Ag3Pt (Pm-3m), (111) surface, 6.9 Å film | PBE (remark: doubtful) | density of states within about 0.2 eV of the Fermi level 0.193 states/eV per atom
hafnium zirconium oxide HfZrO<sub>4</sub> (P2<sub>1</sub>), (100) slab, 10.1 Å thick film | PBE | ionization potential 7.3 eV